ωB97M-V//PBE0-D3(BJ) gives the gas-phase reaction TaF4(NH2) → TaF3(NH2) + F a BDE at 298 K of 599.9 kJ/mol, a reaction Gibbs free energy at 298 K and 1 bar of 553 kJ/mol, a reaction Gibbs free energy at 500 K and 1 bar of 520 kJ/mol and a reaction Gibbs free energy at 700 K and 1 bar of 488 kJ/mol.
HSE06 on r2SCAN+rVV10 geometries predicts that substitutional Al_Hf defect at the (100) 180° domain wall of Pca2_1 HfO2 (tetragonal mode preserved across the wall, polar layers in registry, charge state -1, defect at (0, 0, 0) in the nonpolar parent cell, one defect per 51 Å² of wall) (remark: not checked against measurements; the fixed cell favours places midway through a step; uncorrected for its images' field, which can attract the wall) has a defect–domain-wall binding energy (positive = attractive) of 0.052 eV.